{"compound": "rhombohedral CdZnS2", "space_group": "R3m", "system": "(11-20) surface, 8.0 Å thin film", "method": "PW91+U", "remark": "doubtful: it includes the strain energy of another functional's geometry", "surface energy [J/m²]": 0.33}